Simulation summary

At the rev-vdW-DF2 level, an ordered monolayer of the thiol C10H5F17S (R-SH → RS* + ½ H2, R = 1H,1H,2H,2H-perfluorodecyl) on clean Ni(111) single-crystal surface (2.4 molecules/nm², 1 per cell) (remark: not checked against measurements; uncertain by about 0.2 μB) shows a change in the ferromagnetic slab's spin moment on coating of -0.7 μB per molecule.
According to r²SCAN+rVV10 on rev-vdW-DF2 geometries, an ordered monolayer of the carboxylic acid C12H24O3 (R-COOH → RCOO* + ½ H2, R = 11-hydroxyundecyl) on clean Co(0001) single-crystal surface (5.44 molecules/nm², 2 per cell) (remark: not checked against measurements; uncertain by about 0.2 μB) has a change in the ferromagnetic slab's spin moment on coating of 0.2 μB per molecule.